DFT results

Within ωB97M-V//ωB97X-D3(BJ), gaseous Mo(OAc)2 (name: bis(acetato)molybdenum) (remark: a ground state's spin is unsure) is found to have a proportion of Mo 5s character in the extra electron's orbital in the optimised anion structure of 47 %, a proportion of Mo 4d character in the extra electron's orbital in the optimised anion structure of 42 %, a proportion of O 2p character in the extra electron's orbital in the optimised anion structure of 6 %, an excess-electron MO fraction outside the free atoms' occupied AO shells (optimized anion) of 5 % and a r_rms of the extra electron's orbital in the relaxed anion of 1.8 angstrom.
Within ωB97M-V//ωB97X-D3(BJ), gaseous MoOCl (name: chlorooxomolybdenum) (remark: a ground state's spin is unsure) is found to have a proportion of Mo 5s character in the extra electron's orbital in the optimised anion structure of 53 %, a proportion of Mo 4d character in the extra electron's orbital in the optimised anion structure of 38 %, a proportion of O 2p character in the extra electron's orbital in the optimised anion structure of 5 % and a r_rms of the extra electron's orbital in the relaxed anion of 1.9 angstrom.
Within ωB97M-V//ωB97X-D3(BJ), gaseous Mo(CO)3(NH3) (name: amminetricarbonylmolybdenum) is found to have a proportion of Mo 5s character in the extra electron's orbital in the optimised anion structure of 30 %, a proportion of Mo 4d character in the extra electron's orbital in the optimised anion structure of 13 %, a proportion of C 2p character in the extra electron's orbital in the optimised anion structure of 8 %, a proportion of C 2s character in the extra electron's orbital in the optimised anion structure of 6 %, an excess-electron MO fraction outside the free atoms' occupied AO shells (optimized anion) of 34 % and a r_rms of the extra electron's orbital in the relaxed anion of 3.0 angstrom.
gaseous MoO(NMe2) (name: (dimethylamido)oxomolybdenum) was studied in ωB97M-V//ωB97X-D3(BJ), where its proportion of Mo 5s character in the extra electron's orbital in the optimised anion structure equals 61 %, its proportion of Mo 4d character in the extra electron's orbital in the optimised anion structure equals 28 %, its proportion of O 2p character in the extra electron's orbital in the optimised anion structure equals 4 %, its excess-electron MO fraction outside the free atoms' occupied AO shells (optimized anion) equals 5 % and its r_rms of the extra electron's orbital in the relaxed anion equals 2.2 angstrom.
Within ωB97M-V//ωB97X-D3(BJ), gaseous Mo(CO)2(PF3) (name: dicarbonyl(trifluorophosphine)molybdenum) is found to have a proportion of Mo 5s character in the extra electron's orbital in the optimised anion structure of 46 %, a proportion of Mo 4d character in the extra electron's orbital in the optimised anion structure of 13 %, a proportion of C 2p character in the extra electron's orbital in the optimised anion structure of 10 %, a proportion of P 3s character in the extra electron's orbital in the optimised anion structure of 6 %, an excess-electron MO fraction outside the free atoms' occupied AO shells (optimized anion) of 18 % and a r_rms of the extra electron's orbital in the relaxed anion of 2.2 angstrom.
Within ωB97M-V//ωB97X-D3(BJ), gaseous Mo(allyl) (name: (allyl)molybdenum) (remark: a ground state's spin is unsure) is found to have a proportion of Mo 5s character in the extra electron's orbital in the optimised anion structure of 56 %, a proportion of Mo 4d character in the extra electron's orbital in the optimised anion structure of 14 %, a proportion of C 2p character in the extra electron's orbital in the optimised anion structure of 5 %, an excess-electron MO fraction outside the free atoms' occupied AO shells (optimized anion) of 21 % and a r_rms of the extra electron's orbital in the relaxed anion of 2.7 angstrom.
Within ωB97M-V//ωB97X-D3(BJ), gaseous Mo(OH) (name: hydroxomolybdenum) is found to have a proportion of Mo 5s character in the extra electron's orbital in the optimised anion structure of 87 %, an excess-electron MO fraction outside the free atoms' occupied AO shells (optimized anion) of 8 % and a r_rms of the extra electron's orbital in the relaxed anion of 2.8 angstrom.
gaseous MoF (name: molybdenum monofluoride) was studied in ωB97M-V//ωB97X-D3(BJ) (remark: a ground state's spin is unsure), where its proportion of Mo 5s character in the extra electron's orbital in the optimised anion structure equals 86 %, its excess-electron MO fraction outside the free atoms' occupied AO shells (optimized anion) equals 10 % and its r_rms of the extra electron's orbital in the relaxed anion equals 2.7 angstrom.
gaseous Mo(CO)2(CNMe) (name: dicarbonyl(methyl isocyanide)molybdenum) was studied in ωB97M-V//ωB97X-D3(BJ), where its proportion of Mo 5s character in the extra electron's orbital in the optimised anion structure equals 50 %, its proportion of C 2p character in the extra electron's orbital in the optimised anion structure equals 9 %, its proportion of C 2s character in the extra electron's orbital in the optimised anion structure equals 8 %, its proportion of Mo 4d character in the extra electron's orbital in the optimised anion structure equals 7 %, its excess-electron MO fraction outside the free atoms' occupied AO shells (optimized anion) equals 24 % and its r_rms of the extra electron's orbital in the relaxed anion equals 2.4 angstrom.
gaseous Mo(C2H4)(CO) (name: carbonyl(ethylene)molybdenum) was studied in ωB97M-V//ωB97X-D3(BJ) (remark: a ground state's spin is unsure), where its proportion of Mo 5s character in the extra electron's orbital in the optimised anion structure equals 56 %, its proportion of Mo 4d character in the extra electron's orbital in the optimised anion structure equals 24 %, its proportion of C 2p character in the extra electron's orbital in the optimised anion structure equals 5 %, its excess-electron MO fraction outside the free atoms' occupied AO shells (optimized anion) equals 11 % and its r_rms of the extra electron's orbital in the relaxed anion equals 2.4 angstrom.
gaseous Mo(MeCp)(NO) (name: (methylcyclopentadienyl)(nitrosyl)molybdenum) was studied in ωB97M-V//ωB97X-D3(BJ), where its proportion of Mo 5s character in the extra electron's orbital in the optimised anion structure equals 34 %, its proportion of Mo 4d character in the extra electron's orbital in the optimised anion structure equals 29 %, its proportion of O 2p character in the extra electron's orbital in the optimised anion structure equals 11 %, its proportion of C 2p character in the extra electron's orbital in the optimised anion structure equals 10 %, its proportion of N 2p character in the extra electron's orbital in the optimised anion structure equals 8 % and its excess-electron MO fraction outside the free atoms' occupied AO shells (optimized anion) equals 6 %.